{"formula": "Ni in Au", "xc": "DFT-r2SCAN", "composition dependence of the stacking fault energy ∂γ_SFE/∂c [mJ/m² per at.%]": 4.564, "stacking fault energy of the pure metal [mJ/m²]": 32.428, "solute misfit volume [Å³]": -6.480}
{"formula": "Pd in Ti", "xc": "DFT-r2SCAN", "composition dependence of the stacking fault energy ∂γ_SFE/∂c [mJ/m² per at.%]": -12.645, "stacking fault energy of the pure metal [mJ/m²]": 349.498, "solute misfit volume [Å³]": -4.194}
{"formula": "germanium in copper", "xc": "DFT-r2SCAN", "composition dependence of the stacking fault energy ∂γ_SFE/∂c [mJ/m² per at.%]": -5.453, "stacking fault energy of the pure metal [mJ/m²]": 51.074, "solute misfit volume [Å³]": 3.679}
{"formula": "Sb in Cu", "xc": "DFT-r2SCAN", "composition dependence of the stacking fault energy ∂γ_SFE/∂c [mJ/m² per at.%]": -8.067, "stacking fault energy of the pure metal [mJ/m²]": 51.074, "solute misfit volume [Å³]": 11.550}
{"formula": "vanadium in ruthenium", "xc": "DFT-r2SCAN", "composition dependence of the stacking fault energy ∂γ_SFE/∂c [mJ/m² per at.%]": -10.584, "stacking fault energy of the pure metal [mJ/m²]": 702.062, "solute misfit volume [Å³]": -0.436}
{"formula": "sodium in silver", "xc": "DFT-r2SCAN", "composition dependence of the stacking fault energy ∂γ_SFE/∂c [mJ/m² per at.%]": -0.945, "stacking fault energy of the pure metal [mJ/m²]": 18.212, "solute misfit volume [Å³]": 3.806}
{"formula": "bismuth in silver", "xc": "DFT-r2SCAN", "composition dependence of the stacking fault energy ∂γ_SFE/∂c [mJ/m² per at.%]": -2.891, "stacking fault energy of the pure metal [mJ/m²]": 18.212, "solute misfit volume [Å³]": 12.778}
{"formula": "titanium in copper", "xc": "DFT-r2SCAN", "composition dependence of the stacking fault energy ∂γ_SFE/∂c [mJ/m² per at.%]": 0.781, "stacking fault energy of the pure metal [mJ/m²]": 51.074, "solute misfit volume [Å³]": 5.157}
{"formula": "scandium in copper", "xc": "DFT-r2SCAN", "composition dependence of the stacking fault energy ∂γ_SFE/∂c [mJ/m² per at.%]": -2.167, "stacking fault energy of the pure metal [mJ/m²]": 51.074, "solute misfit volume [Å³]": 9.337}
{"formula": "tungsten in copper", "xc": "DFT-r2SCAN", "composition dependence of the stacking fault energy ∂γ_SFE/∂c [mJ/m² per at.%]": -0.229, "stacking fault energy of the pure metal [mJ/m²]": 51.074, "solute misfit volume [Å³]": 5.811}
{"formula": "vanadium in titanium", "xc": "DFT-r2SCAN", "composition dependence of the stacking fault energy ∂γ_SFE/∂c [mJ/m² per at.%]": -14.156, "stacking fault energy of the pure metal [mJ/m²]": 349.498, "solute misfit volume [Å³]": -2.338}
{"formula": "molybdenum in titanium", "xc": "DFT-r2SCAN", "composition dependence of the stacking fault energy ∂γ_SFE/∂c [mJ/m² per at.%]": -16.940, "stacking fault energy of the pure metal [mJ/m²]": 349.498, "solute misfit volume [Å³]": -2.280}